First-principles data

According to r²SCAN, rhombohedral Y2NS in R-3m has a real part of the dielectric function at 633 nm of -2.4 and an imaginary part of the dielectric function at 633 nm of 3.5.
At the r2SCAN+rVV10 level, trigonal HfHg3Se2Cl6 in P-3m1 shows a m*_DOS (electrons) of 2.1 m₀, an effective density of states at the conduction band edge at 300 K of 7.5e+19 cm⁻³, an energy separation to the next conduction band of 0.41 eV, an effective mass (holes) of 1.7 m₀, a density of states effective mass of holes of 3.6 m₀ and an effective density of states in the valence band at 300 K of 1.7e+20 cm⁻³.